Computed values

We ran DFT-r2SCAN on NiPdCu2 (P4/mmm, No. 123) and found that its interband ε2 (3 eV) is 9.7 and its interband ε2 (5 eV) is 5.7.

We ran DFT-r2SCAN on Ni5IrZn4 (P4/mmm, No. 123) and found that its interband ε2 (3 eV) is 9.4 and its interband ε2 (5 eV) is 7.3.

We ran DFT-r2SCAN on Ta5B6 (Cmmm, No. 65) and found that its interband ε2 (0.5 eV) is 72, its interband ε2 (0.75 eV) is 49, its interband ε2 (1 eV) is 35, its interband ε2 (1.25 eV) is 28, its interband ε2 (1.5 eV) is 24 and its interband ε2 (2 eV) is 20.

We ran DFT-r2SCAN on Ba2CuAu (Pmc21, No. 26) and found that its interband ε2 (0.5 eV) is 52, its interband ε2 (0.75 eV) is 37, its interband ε2 (1 eV) is 32, its interband ε2 (1.25 eV) is 25, its interband ε2 (1.5 eV) is 16 and its interband ε2 (2 eV) is 12.

We ran DFT-r2SCAN on Nb2W3Mo6 (C2/m, No. 12) and found that its interband ε2 (0.5 eV) is 59, its interband ε2 (0.75 eV) is 36, its interband ε2 (1 eV) is 38, its interband ε2 (1.25 eV) is 34, its interband ε2 (1.5 eV) is 32 and its interband ε2 (2 eV) is 28.

We ran r²SCAN+rVV10 on In2GaTe4 (I-42m, No. 121) and found that its interband ε2 (0.5 eV) is 0.51, its interband ε2 (0.75 eV) is 2.1, its interband ε2 (1 eV) is 2.2, its interband ε2 (1.25 eV) is 1.0, its interband ε2 (1.5 eV) is 0.79 and its interband ε2 (2 eV) is 3.7.

We ran DFT-r2SCAN on Li2Ba2Cd (Immm, No. 71) and found that its interband ε2 (3 eV) is 4.9 and its interband ε2 (5 eV) is 1.7.

We ran DFT-r2SCAN on NdNiSb2 (P4/nmm, No. 129) and found that its interband ε2 (3 eV) is 10 and its interband ε2 (5 eV) is 9.1.

We ran DFT-r2SCAN on La2Ni2Sn (C2/c, No. 15) and found that its interband ε2 (0.5 eV) is 68, its interband ε2 (0.75 eV) is 48, its interband ε2 (1 eV) is 39, its interband ε2 (1.25 eV) is 31, its interband ε2 (1.5 eV) is 26 and its interband ε2 (2 eV) is 22.

When calcium iridate (CaIrO3) (R-3c, No. 167) is calculated with DFT-r2SCAN, the interband ε2 (3 eV) is 7.2 and the interband ε2 (5 eV) is 3.3.

When La2Ir4GeP3 (P-4m2, No. 115) is calculated with DFT-r2SCAN, the interband ε2 (3 eV) is 14 and the interband ε2 (5 eV) is 9.3.

When Y2Pd2Bi (P4/mbm) is calculated with DFT-r2SCAN, the interband ε2 (3 eV) is 14 and the interband ε2 (5 eV) is 8.0.

When Bi2Sn2Te5 (P-3m1, No. 164) is calculated with r²SCAN+rVV10, the interband ε2 (3 eV) is 15 and the interband ε2 (5 eV) is 4.5.

We ran DFT-r2SCAN on Ag6InSb (Pmm2, No. 25) and found that its interband ε2 (0.5 eV) is 72, its interband ε2 (0.75 eV) is 38, its interband ε2 (1 eV) is 27, its interband ε2 (1.25 eV) is 32, its interband ε2 (1.5 eV) is 28 and its interband ε2 (2 eV) is 21.

When CaPd2Sn (P63/mmc, No. 194) is calculated with DFT-r2SCAN, the interband ε2 (0.5 eV) is 32, the interband ε2 (0.75 eV) is 8.7, the interband ε2 (1 eV) is 6.6, the interband ε2 (1.25 eV) is 7.1, the interband ε2 (1.5 eV) is 5.0 and the interband ε2 (2 eV) is 6.2.

We ran DFT-r2SCAN on K2LiCdF6 (Fm-3m, No. 225) and found that its interband ε2 (0.5 eV) is 2.1, its interband ε2 (0.75 eV) is 0.20, its interband ε2 (1 eV) is 3.4, its interband ε2 (1.25 eV) is 6.7, its interband ε2 (1.5 eV) is 1.6 and its interband ε2 (2 eV) is 0.67.